First-principles data

Crystal	Case	Theory	Remark	Electron energy at the peak of the ionization cross section [eV]
gaseous InF3(CO)	name: carbonyltrifluoroindium	binary-encounter-Bethe (BEB) theory on G0W0 levels//ωB97X-D3(BJ)	not checked against measurements	112
gaseous PEt	name: ethylphosphorus	binary-encounter-Bethe (BEB) theory on G0W0 levels//ωB97X-D3(BJ)	not checked against measurements	64